Simulation summary

Formula; Symmetry; Functional; Density [g/cc]; ⟨dNN⟩ [angstrom]; Unit-cell parameter a [angstrom]; Unit-cell parameter b [angstrom]; Lattice parameter c [angstrom]; Average distance from the In site to its first coordination shell [angstrom]
In6AsS4; Cmcm; PBEsol; 5.433; 2.624; 4.043; 15.12; 17.84; 2.891